Calculated properties

With r2SCAN with the coupling to phonons, we obtain for CaErTe2 in R-3m an electronic specific heat coefficient γ calculated with r2SCAN of 4.99 mJ/(mol K²).

Calculations on Tm4Pd3Ge in Pmm2, no. 25 with r2SCAN with the coupling to phonons yield an electronic specific heat coefficient γ calculated with r2SCAN of 17.80 mJ/(mol K²).

With r2SCAN with the coupling to phonons, we obtain for YPt7Ge2 in I4/mmm, no. 139 an electronic specific heat coefficient γ calculated with r2SCAN of 7.29 mJ/(mol K²).

With r2SCAN with the coupling to phonons, we obtain for TiNbB2 in Amm2, no. 38 an electronic specific heat coefficient γ calculated with r2SCAN of 5.08 mJ/(mol K²).

Calculations on Cu7Ge3 in C2/m, no. 12 with r2SCAN with the coupling to phonons yield an electronic specific heat coefficient γ calculated with r2SCAN of 9.65 mJ/(mol K²).

With r2SCAN with the coupling to phonons, we obtain for Tm3Os in Pnma an electronic specific heat coefficient γ calculated with r2SCAN of 8.32 mJ/(mol K²).

With r2SCAN with the coupling to phonons, we obtain for Tb3ReB7 in Cmcm, no. 63 an electronic specific heat coefficient γ calculated with r2SCAN of 13.83 mJ/(mol K²).

With r2SCAN with the coupling to phonons, we obtain for Zr5TaC6 in C2/m, no. 12 an electronic specific heat coefficient γ calculated with r2SCAN of 6.46 mJ/(mol K²).

Calculations on NiPd2Te2 in Ibam, no. 72 with r2SCAN with the coupling to phonons yield an electronic specific heat coefficient γ calculated with r2SCAN of 7.81 mJ/(mol K²).

Calculations on PtAg3 in Pm-3m, no. 221 with r2SCAN with the coupling to phonons yield an electronic specific heat coefficient γ calculated with r2SCAN of 3.35 mJ/(mol K²).

With r2SCAN with the coupling to phonons, we obtain for TaGe in Pnma, no. 62 an electronic specific heat coefficient γ calculated with r2SCAN of 8.43 mJ/(mol K²).

With r2SCAN with the coupling to phonons, we obtain for CaAgIn4 in Cmcm, no. 63 an electronic specific heat coefficient γ calculated with r2SCAN of 5.98 mJ/(mol K²).